Sn–N bond scission in SnF3-NHSn(OH)3 (oxidized Sn nitride surface cluster) by aqueous H2O2 with retention of the O–O bond, microsolvated by 3 extra waters, 1 mol/L etchant, metal binds the entering ligand first / ωB97M-V/C-PCM//B3LYP-D4 (remark: this method missed its lab check; includes the metal's uptake of water; the metal may hold too few waters; forms with a further bridge, which can be much lower, were left out) / relative free energy of the product complex (PC) at 25 °C, with the sum of the isolated reactants set to zero: -188.4 kJ/mol
rutile TiO2 [P42/mnm], vacancy of O, net spin 1 μB at charge +1 and 2 μB at charge 0 / HISS (remark: depends on the cell's size; such values missed their lab check) / vertical optical ionization energy, electron to the conduction band, initial charge state 0: 1.84 eV
CdI2-type hafnium disulfide, hydrogen dopant on a sulfur site (HS) / HSE06 (remark: a less sure level; may be too deep; this method missed its lab check) / (+/0) CTL below the CBM: 0.13 eV
the product complex of the gas-phase abstraction Pt(acac)2 + O → Pt(CH3C(O)CHC(CH2)O)(acac) + OH, triplet; acac: acetylacetonate / ωB97M-V//ωB97X-D3(BJ) (remark: not checked against measurements) / enthalpy minus the summed enthalpies of the isolated reactants, all at 298 K: -120.4 kJ/mol
Si4O5N2 glass, one NH3 molecule, at one cell's bottleneck, in a ring of 7 Si, 3 N and 4 O atoms, centred 1.95 Å from the nearest atom of the undisturbed glass, closest contact H to O 2.32 Å / transition-state theory on r2SCAN+rVV10 (remark: not checked against measurements; a learned potential made the glass; may hold only below about 10^-3 Pa; uncertain by an order of magnitude or more; a real film may be far more permeable) / log10 permeability coefficient (mol m⁻¹ s⁻¹ Pa⁻¹) for that cell at 25 °C, dilute gas: -26.4
CO adsorbed on Rh(111) precovered with 11.9 O per nm², 1.01 nm² cell / rev-vdW-DF2 / d_min(C–Rh), adsorbate C to surface Rh: 1.86 Å / d_C–O of the adsorbed species: 1.15 Å
aqueous conversion of [Ce(SO4)(OH)(H2O)7]⁺ (tricapped trigonal prismatic, singlet, ligand bound by 1 sulfuryl O) to [Ce(SO4)(OH)(H2O)5]⁺ (square antiprismatic, singlet, ligand bound by 2 sulfuryl O), balanced by liquid water; ligand, in any protonation state: sulfate / ωB97M-V/SMD//B3LYP-D4 with no outer waters (remark: not checked against measurements) / standard-state Gibbs free energy change (25 °C): -18.5 kJ/mol
hexagonal gallium nitride, zinc dopant on a gallium site complexed with a magnesium dopant on a gallium site (ZnGa–MgGa), -1 charge state, S = 1/2, symmetry close to C1 / PBEsol on HSE06 geometries / integrated spin density summed over all Ga sites: 0.01 electrons / integrated spin density summed over all Mg sites: 0.01 electrons / integrated spin density summed over all N sites: 0.94 electrons / integrated spin density summed over all Zn sites: 0.05 electrons